Within BEEF-vdW, Rb2ZnGeSe4 (No. 121) is found to have an electron effective mass of 0.63 m_e.

MgHgSn2As4 (No. 82) was studied in HSE06 hybrid DFT, where its electron effective mass equals 0.03 m_e.